DFT results

r²SCAN+rVV10 shifted to the HSE06 gap predicts that Rb3Se2S (P-62m) has a calculated optical absorption onset relative to Eg of 1.98 eV, an optical absorption edge at 10 μm⁻¹ (direct transitions only) of 4.59 eV, a coefficient of direct absorption for 589 nm light of 0.00 per μm and a theoretical maximum power conversion efficiency of a 0.5 μm thick solar cell from direct absorption of 6.4 %.